Computed values

pristine ruthenium (0001) substrate, surface Ru atom (bonded to 9 Ru, and to Ru of the adsorbate; level with the adsorbate-free surface's top heavy atom; one of 2 alike) beside reacted (benzene)(1,3-cyclohexadiene)ruthenium (split into C12H13Ru (on Ru) and H (on Ru)), surface coverage 0.99 nm⁻² | PBEsol ΔSCF on r²SCAN+rVV10 geometries (remark: its lab check passed, but had no case like this; other products may be lower) | Ru 3d5/2 core-electron binding energy (CEBE) from E$_F$ on a scale anchored to one measured line 279.68 eV | Ru 3d5/2 binding energy shift relative to the substrate peak -0.31 eV